First-principles data

Crystal  Symmetry  Case  Theory  Remark  Result
gaseous N2H  -  name: diazenyl radical  binary-encounter-Bethe (BEB) theory on G0W0 levels//ωB97X-D3(BJ)  not checked against measurements  electron-impact total ionization cross section (TICS) at 10 eV 0.0329 Å²; electron-impact total ionization cross section (TICS) at 12 eV 0.146 Å²; electron-impact total ionization cross section (TICS) at 15 eV 0.315 Å²; electron-impact total ionization cross section (TICS) at 20 eV 0.976 Å²; electron-impact total ionization cross section (TICS) at 30 eV 2.14 Å²; electron-impact total ionization cross section (TICS) at 50 eV 3.27 Å²
hydroxylated bixbyite Y2O3(111), with 3.1 bridging OH per nm²  -  surface Y atom (bonded to 5 O, and to F and O of the adsorbate; 1.6 Å below the adsorbate-free surface's top heavy atom) beside the adsorbed product of the step OH* + CF3COOH → O2CCF3* + H2O, coverage 0.52 per nm²  PBEsol ΔSCF on r²SCAN+rVV10 geometries  its lab check passed, but had no case like this; its calibration, in a metal, may not carry over; the product may have lower forms; less sure for a transition metal in a compound  Y 3d5/2 core-level binding energy (CLBE, from the surface's pre-adsorption vacuum level, aligned to one measured peak) 160.09 eV
β-Si3N4(0001) with 6.0 NH2 and 6.0 NH per nm²  -  etch step (*N)2(*NH)Si(NH2) + HBr(g) → (*N)2(*NH)SiBr + NH3(g) (HBr replacing NH2), 1.50 nm² cell  transition-state theory on RPBE//r²SCAN+rVV10  r2SCAN+rVV10 missed its lab check on barriers; a higher saddle may lie on the way; the saddle covers only a later part of the step  log10 of the rate constant (s⁻¹) from the adsorbed state at 25 °C -20.1; log10 of the rate constant (s⁻¹) from the adsorbed state at 250 °C -5.8; log10 of the rate constant (s⁻¹) from the adsorbed state at 600 °C 1.9
wurtzite-type Al₀.₆₇Sc₀.₃₃N(0001) capacitor with Ru-terminated RuAl(001) electrodes at zero bias  -  8 cation planes thick, ordered alloy with zigzag chains of the rarer cation, CsCl-type RuAl strained to fit the film, abrupt single-domain model, polarized from bottom to top, with one N moved from the film's outermost layer into the electrode at the bottom interface, one per 83 Å², neutral cell, planes counted from the interface that the polarization points away from  r²SCAN+rVV10  not checked against measurements; the electrode is strained by up to 5.5%  Fermi-level-referenced band shift from the defect at cation plane 1 -0.06 eV; Fermi-level-referenced band shift from the defect at cation plane 2 0.01 eV; Fermi-level-referenced band shift from the defect at cation plane 3 0.03 eV; Fermi-level-referenced band shift from the defect at cation plane 4 0.04 eV; Fermi-level-referenced band shift from the defect at cation plane 5 0.03 eV; Fermi-level-referenced band shift from the defect at cation plane 6 0.02 eV
diamond cubic Si  -  defect pair of substitutional Se and substitutional Al, ground-state configuration in each charge state  DD-r²SCAN  -  relaxation volume of the defect with charge 0 8.8 Å^3; strain derivative of the formation energy in charge state 0 under tensile biaxial strain in the (001) plane -68 meV/%; rate of change of the formation energy with uniaxial-stress tensile strain along [110], q = 0, lowest value over orientations -51 meV/%; strain sensitivity of the defect formation energy under [110] uniaxial tensile stress, signed maximum over orientations (q = 0) -13 meV/%
wurtzite AlN  P63mc  Be on Al's site next to Sc on Al's site, charge 0, spin 1/2, about C1 symmetry, nucleus: N with 4 Al at 1.89 to 1.90 Å, 2.88 Å from the atom with the most spin  PBEsol on HSE06 geometries  -  ¹⁴N Fermi contact hyperfine constant 2.67 MHz; nitrogen-14 anisotropic hyperfine parameter (A∥ − a)/2 3.07 MHz; e²Qq/h (¹⁴N) 0.31 MHz; net unpaired spin inside the atomic Voronoi polyhedron 0.058 electrons
C in place of Si close to the boundary between the Al₂O₃ film and the 4H-SiC(0001) substrate  -  Si-face 4H-SiC (0001) with Al₂O₃, interface 1, site 1.0 Å inside the 4H-SiC bonded to 3 C atoms and 1 O atoms  HISS  one site in one model; includes a wider rearrangement of the stack; not converged with the cell's size; an unsure charge correction; the same calculation in HSE06 missed its lab check  effective correlation energy U_eff at charge state -1 -2.00 eV
aqueous [Ce(C6H5O3)(H2O)6]²⁺  -  dodecahedral, doublet, ligand bound by 1 carbonyl O and 1 phenolic O; ligand, in any protonation state: maltolate  ωB97M-V/SMD//B3LYP-D4 with no outer waters  -  IAO net charge q(Ce) 1.47 e; intrinsic atomic orbital charge on the maltolate ligand -0.41 e; average IAO charge per water ligand 0.16 e; max q_IAO(H) 0.429 e; atomic spin population of cerium 1.01
product-side complex on the gas-phase ligand-exchange pathway from Sn(CH₃)₄ + AlCl₃ to Sn(CH₃)₃Cl + Al(CH₃)Cl₂  -  S = 0  ωB97X-D3(BJ)  -  Al-C internuclear distance for the bond formed in going from reactants to products 1.94 Å; Mayer bond order for the aluminum–carbon bond established in the course of the reaction 1.11
AbC AbC → AbC BcA sliding path of parallel bilayer GeI₂  -  registry given bottom first, anions in caps  rev-vdW-DF2  not checked against measurements; sensitive to the choice of valence shells  interlayer binding energy per unit area in AbC AbC stacking 13.70 meV/Å²; energy barrier for sliding out of AbC AbC stacking 19.03 meV per unit cell; interlayer sliding barrier per area (AbC AbC start) 1.228 meV/Å²; sliding energy barrier from AbC BcA stacking 13.99 meV per unit cell; theoretical interlayer shear strength, sliding out of AbC AbC stacking 248 MPa
IrO2  P42/mnm  Be on O's site  optB86b-vdW on r²SCAN geometries  not checked against measurements  heat of solution of beryllium (references: bulk Be, O₂) 1.95 eV
AlSb (F-43m) with Mg on 3.12% of the Al sites (5.4×10²⁰ cm⁻³)  -  periodic array of neutral dopants, at the undoped r2SCAN+rVV10 lattice, no spin-orbit coupling  TASK on r²SCAN geometries  the same calculation in HSE06 missed its lab check  calculated doping-induced change in the separation of the host-like conduction and valence band edges -0.022 eV
hydroxylated wurtzite ZnO(10-10), with 3.0 terminal OH, 3.0 bridging OH and 3.0 H2O per nm²  -  O atom (in C4H10AlO; bonded to C and Al; accepting an H bond from O) of the adsorbed product of the step O-H* + AlMe2(OiPr) → O-AlMe(OiPr)* + CH4, coverage 0.75 per nm²  HSE06 ΔSCF on r²SCAN+rVV10 geometries  not checked against measurements; the product may have lower forms  O 1s binding energy shift relative to O bonded to C and Al in gas-phase AlMe2(OiPr) -0.92 eV
alpha-quartz SiO2  P3221  B on Si's site next to Zr on Si's site, charge 0, spin 1/2, about C1 symmetry, nucleus: Si with 4 O at 1.60 to 1.62 Å, 3.32 Å from the atom with the most spin  PBEsol on HSE06 geometries  -  net unpaired spin inside the atomic Voronoi polyhedron 0.000 electrons
aqueous cleavage of the Si-H bond of SiH(NH2)2-H (a cluster model of hydrogen-rich nitride or polysilazane) by HF  -  associative attack at 1 molar etchant, with 3 more water molecules included explicitly  ωB97M-V/SMD//B3LYP-D4  this method missed its lab check  E_el(product complex) − E_el(separated reactants) -203.1 kJ/mol
CH3CHCHN(CH3)CH3 adsorbed on Al/Cu-terminated θ-CuAl2(101)  -  -  detailed balance with unit sticking on r²SCAN+rVV10//rev-vdW-DF2  the same calculation in rev-vdW-DF2 missed its lab check on binding energies  lg(k_des/s⁻¹) at T = 200 °C 6.5; lg(k_des/s⁻¹) at T = 300 °C 8.4; lg(k_des/s⁻¹) at T = 400 °C 9.7